First-principles data

| Formula | Symmetry | System | Theory | Remark | Result |
|---|---|---|---|---|---|
| aluminum orthotantalate (AlTaO₄) | I4₁md | - | r²SCAN | - | F_vib including zero-point energy at 50 K 78 meV atom⁻¹; F_vib including zero-point energy at 100 K 77 meV atom⁻¹; F_vib including zero-point energy at 200 K 71 meV atom⁻¹; F_vib including zero-point energy at 298 K 58 meV atom⁻¹; F_vib including zero-point energy at 600 K -15 meV atom⁻¹; F_vib including zero-point energy at 1000 K -166 meV atom⁻¹ |
| lithium tetrathiophosphate (Li₃PS₄) | Pmn2₁ | - | r²SCAN | - | dominant Raman mode frequency 420 cm^-1; percent area of the most intense Raman band 34; scattering efficiency per unit path length and solid angle of the strongest Raman peak 290 ×10⁻⁹ per cm per sr; Raman efficiency summed over all modes 860 ×10⁻⁹ per cm per sr; average electronic permittivity ε_el 3.86 |
| silver hafnium vanadium oxide AgHfVO₅ | C2/c | hole carriers | r2SCAN + spin-orbit coupling | The holes are so heavy that they may hop rather than move in bands, which the calculation assumes | thermoelectric power (TEP) at 900 K with doping of 1e+18 per cubic centimetre 822 μV/K; thermoelectric power (TEP) at 900 K with doping of 1e+19 per cubic centimetre 624 μV/K; thermoelectric power (TEP) at 900 K with doping of 1e+20 per cubic centimetre 425 μV/K; thermoelectric power (TEP) at 900 K with doping of 1e+21 per cubic centimetre 224 μV/K |
| SrNi2Fe(PO4)3 | Imma | - | r2SCAN+U | - | pressure dependence ∂ν_i/∂P of the highest-frequency vibration 4.5 cm-1/GPa; mode gamma of the highest-energy phonon 0.49; lowest mode gamma of vibrations at 50 cm-1 or higher -0.4; B 121 GPa |
| tetragonal dizinc titanate | - | - | r²SCAN | - | single-axis rms displacement u_rms (Zn, 298 K) 0.082 Å; single-axis rms displacement u_rms (Ti, 298 K) 0.076 Å; single-axis rms displacement u_rms (O, 298 K) 0.076 Å |
| strontium cadmium arsenide SrCd₂As₂ | P3̄m1 | hole carriers | HSE06 + spin-orbit coupling | - | largest ratio of power factor to scattering time at room temperature 4.7 ×10¹⁰ W/(m K² s); largest ratio of power factor to scattering time at 600 K 18 ×10¹⁰ W/(m K² s); largest ratio of power factor to scattering time at 900 K 37 ×10¹⁰ W/(m K² s) |
| barium gadolinium oxide BaGd₂O₄ | Fd3̄m | - | r²SCAN | - | mean force-constant self-term for Ba 121 N/m; mean force-constant self-term for Gd 210 N/m; mean force-constant self-term for O 127 N/m |
| sodium cadmium aluminum fluoride NaCdAlF₆ | Pnma | - | r²SCAN | - | maximum phonon frequency 712 cm^-1; highest LO phonon frequency at Γ 712 cm^-1; ⟨ω_ph⟩ 294 cm^-1; Debye temperature Θ_D based on the mean phonon frequency ⟨ω⟩ 564 K; largest gap in the vibrational density of states (VDOS) 32 cm^-1; vibrational zero-point energy 54.7 meV atom⁻¹ |
| Cs3Pb2(CO3)3I | C2/m | - | r²SCAN | - | mean force-constant self-term for Cs 31 N/m; mean force-constant self-term for Pb 126 N/m; mean force-constant self-term for C 862 N/m; mean force-constant self-term for O 367 N/m; mean force-constant self-term for I 20 N/m |
| gallium aluminum oxide GaAlO₃ | Pna2₁ | for T = 300 K | r²SCAN | - | phonon frequency at 50% of cumulative κ_lat (grain size 100 nm) 81 cm^-1; phonon frequency at 90% of cumulative κ_lat (grain size 100 nm) 348 cm^-1 |
| potassium bismuth copper sulfide KBi₂CuS₄ | Cmc2₁ | - | r²SCAN | - | RMS atomic displacement (Cu, a axis, 298 K) 0.130 Å; rms vibrational amplitude of Cu in the b direction at 298 K 0.161 Å; rms vibrational amplitude of copper in the c direction at 298 K 0.166 Å; RMS atomic displacement (S, a axis, 298 K) 0.105 Å; rms vibrational amplitude of S in the b direction at 298 K 0.118 Å; rms vibrational amplitude of sulfur in the c direction at 298 K 0.138 Å |
| BaCl2·H2O | Pnma | - | r²SCAN | - | electron Fröhlich parameter α_e 3.55; polaronic binding energy of a conduction electron 113 meV; electron polaron mass 0.97 mₑ; Fröhlich electron-phonon coupling parameter for holes 7.22; mean polar LO phonon energy 30 meV |